r2SCAN meta-GGA run on Ta2AlC (R3m), (11-20) surface, 4.6 Å film finished: nearest-neighbor distance averaged over all atoms = 2.249 angstrom, extent of the slab's atomic coordinates along the surface normal = 3.059 angstrom, minimum nearest-neighbour distance = 2.022 angstrom
DFT (PBEsol) run on Mg2Ag3In(10-10) surface (P-3m1), 8.1 Å thick film (remark: doubtful) finished: DOS near EF (about ±0.2 eV) = 0.307 states/eV per atom
r2SCAN meta-GGA run on PbCdSTe(11-20) surface (R3m), 4.2 Å thick film finished: IP = 5.33 eV
HSE06 hybrid DFT run on In2SiS (P-4m2) finished: length of lattice vector a = 4.371 angstrom, c-axis length = 5.695 angstrom, ρ_calc = 4.422 g cm⁻³, nearest-neighbor distance averaged over all atoms = 2.582 angstrom, average distance between Si and its 4 nearest neighbours = 2.554 angstrom
DFT (PBEsol) run on Mg2Pd(1 0 1) surface (I4/mcm), 8.4 Å thick film finished: specific surface energy = 1.12 J/m2
WC run on Ba3Cu2Si4(1 1 0) surface (C2/m), 7.7 Å thick film finished: electron work function = 2.96 eV
MACE-MPA-0 (machine-learned potential) run on NbNi8 (I4/mmm) finished: average volume per atom = 11.6 Å³/atom
HSE06+D3 run on ZnSe (R-3m) finished: length of lattice vector a = 4.052 angstrom, c-axis length = 19.59 angstrom, ρ_calc = 5.165 g cm⁻³, nearest-neighbor distance averaged over all atoms = 2.443 angstrom, average distance between Se and its 4 nearest neighbours = 2.492 angstrom [experimental value: ZnSe (stilleite, cubic, F-43m): density = 5.263 g/cm³ (298 K, X-ray cell volume)]